Computed values

compound	space group	system	method	remark	result
VNbY2O8	I-4m2	ε_biax = +1% in the (110) plane, all other strains zero	PET-OMAD-S (machine-learned potential)	-	energy relative to the unstrained cell 2.569 meV/atom; mean in-plane stress, positive in tension 2.934 GPa
C12H16CdN2S8	C2/m	ε_biax = +0.8% in the (010) plane	r2SCAN+D3(BJ)	-	energy relative to the unstrained cell 0.123 meV/atom; mean in-plane stress, positive in tension 0.207 GPa
La2InO2	I4/mmm	-0.8% biaxial strain in the (001) plane	PET-OMAD-S (machine-learned potential)	-	energy relative to the unstrained cell 1.135 meV/atom; mean in-plane stress, positive in tension -0.951 GPa
Zr2Hf2Se7Te	Pm	under uniaxial strain of +1.5% in the [100] direction, other dimensions fixed	MACE-MPA-0+D3(BJ) (machine-learned potential)	-	energy relative to the unstrained cell 1.803 meV/atom; uniaxial stress, positive in tension 1.511 GPa
GeSnSTe	R3m	[11-20]–[0001] shear strain: +5.4%	PET-OMAD-S (machine-learned potential)	-	energy relative to the unstrained cell 7.411 meV/atom; shear stress 1.881 GPa
Au2Ca2AsSb	P3m1	ε_biax = +3% in the (0001) plane, all other strains zero	r²SCAN	doubtful	energy relative to the unstrained cell 27.36 meV/atom
NiPtCo6	C2/m	uniaxial strain ε = +1.2% along [100]	EAM (force field)	-	energy relative to the unstrained cell 0.598 meV/atom; uniaxial stress, positive in tension 1.440 GPa
Al4B3P3As4	R3m	under uniaxial strain of +1.5% in the [0001] direction, other dimensions fixed	MACE-MPA-0 (machine-learned potential)	-	energy relative to the unstrained cell 2.037 meV/atom; uniaxial stress, positive in tension 2.312 GPa
CuBaSO	Pmmm	uniaxial strain ε = -0.75% along [001]	MACE-MPA-0 (machine-learned potential)	-	energy relative to the unstrained cell 0.213 meV/atom; uniaxial stress, positive in tension -0.440 GPa
Au3Ta2	I4/mmm	uniaxial strain ε = +2% along [100]	r²SCAN	doubtful	energy relative to the unstrained cell 4.771 meV/atom
SbS	P-3m1	ε_biax = +0.5% in the (0001) plane	r2SCAN+D4	-	energy relative to the unstrained cell 0.358 meV/atom; mean in-plane stress, positive in tension 0.439 GPa
ordered Al0.5Ga0.5	R-3m	ε_biax = -1.5% in the (0001) plane	MACE-MPA-0 (machine-learned potential)	-	energy relative to the unstrained cell 2.306 meV/atom; mean in-plane stress, positive in tension -1.519 GPa
Ir3Fe	Pm-3m	under uniaxial strain of +1.6% in the [001] direction, other dimensions fixed	PET-OMat-S (machine-learned potential)	-	energy relative to the unstrained cell 3.973 meV/atom; uniaxial stress, positive in tension 5.819 GPa
Ag2GeSiTe4	Fmm2	uniaxial strain ε = +2% along [001]	r²SCAN	-	energy relative to the unstrained cell 0.949 meV/atom; uniaxial stress, positive in tension 0.527 GPa
Ti3VRu2Si4	Amm2	+3% uniaxial strain along [010], other dimensions held	MACE-MPA-0 (machine-learned potential)	doubtful: it relaxed to a cell whose proportions differ from the given one's by over 8%	energy relative to the unstrained cell 11.51 meV/atom; uniaxial stress, positive in tension 8.291 GPa
Ga4P2AsSb	P3m1	ε_biax = +3% in the (0001) plane	GGA-PBEsol	-	energy relative to the unstrained cell 18.70 meV/atom; mean in-plane stress, positive in tension 4.278 GPa
ordered GeSe0.25Te0.75	Pmc21	ε_biax = -1.5% in the (001) plane	r2SCAN+rVV10	-	energy relative to the unstrained cell 4.989 meV/atom; mean in-plane stress, positive in tension -1.846 GPa
Mo3S4Te2	P3m1	ε_biax = -3% in the (0001) plane	r2SCAN+D3(BJ)	-	energy relative to the unstrained cell 30.25 meV/atom; mean in-plane stress, positive in tension -8.056 GPa
Sb8Se5STe6	Cm	+1.5% uniaxial strain along [100]	MACE-MPA-0+D3(BJ) (machine-learned potential)	-	energy relative to the unstrained cell 0.535 meV/atom; uniaxial stress, positive in tension 0.392 GPa
Al6Ga2N6AsP	Cm	uniaxial strain ε = +1% along [100]	r²SCAN	-	energy relative to the unstrained cell 1.050 meV/atom; uniaxial stress, positive in tension 2.719 GPa
NiPt4Fe5	P4/mmm	uniaxial strain ε = +0.75% along [001]	EAM (force field)	-	energy relative to the unstrained cell 0.095 meV/atom; uniaxial stress, positive in tension 0.338 GPa
GaAs5Se6Te3	P3m1	+3% biaxial strain in the (0001) plane, other dimensions held	MACE-MPA-0+D3(BJ) (machine-learned potential)	-	energy relative to the unstrained cell 15.01 meV/atom; mean in-plane stress, positive in tension 3.072 GPa
GaCd2AgSe4	Cm	ε_biax = +2% in the (010) plane, all other strains zero	GGA-PBEsol	-	energy relative to the unstrained cell 6.676 meV/atom; mean in-plane stress, positive in tension 2.134 GPa
AlIn5P5Sb	P3m1	uniaxial strain ε = +2% along [1-100]	r²SCAN	-	energy relative to the unstrained cell 2.469 meV/atom; uniaxial stress, positive in tension 1.661 GPa
hexagonal delafossite CuYO2	-	ε_biax = -3% in the (0001) plane	PET-OMat-S (machine-learned potential)	-	energy relative to the unstrained cell 17.93 meV/atom; mean in-plane stress, positive in tension -6.429 GPa
PbGaAlBr6	R3	uniaxial strain ε = +1% along [11-20]	SevenNet-0+D3(BJ) (machine-learned potential)	-	energy relative to the unstrained cell -0.085 meV/atom; uniaxial stress, positive in tension -0.021 GPa
GaVO4	Cmcm	+1.5% uniaxial strain along [100], other dimensions held	PET-OMat-S+D3(BJ) (machine-learned potential)	-	energy relative to the unstrained cell 2.017 meV/atom; uniaxial stress, positive in tension 3.618 GPa
ZnSiO3	Ibam	uniaxial strain ε = +1% along [001]	r²SCAN	-	energy relative to the unstrained cell 0.805 meV/atom; uniaxial stress, positive in tension 1.878 GPa
Si5CSn4	R3m	ε_biax = -1% in the (11-20) plane	GFN1-xTB (tight binding)	-	energy relative to the unstrained cell 0.720 meV/atom; mean in-plane stress, positive in tension -0.751 GPa
V2Nb5	I4/mmm	ε_biax = -3.6% in the (001) plane, all other strains zero	r²SCAN	-	energy relative to the unstrained cell 59.57 meV/atom; mean in-plane stress, positive in tension -16.77 GPa
PbSn3MgSe5	Cm	uniaxial strain ε = +0.5% along [001]	GGA-PBEsol	-	energy relative to the unstrained cell 0.086 meV/atom; uniaxial stress, positive in tension 0.233 GPa
Cr8Co	I4/mmm	-2.4% uniaxial strain along [100]	MEAM (force field)	-	energy relative to the unstrained cell 5.064 meV/atom; uniaxial stress, positive in tension -5.828 GPa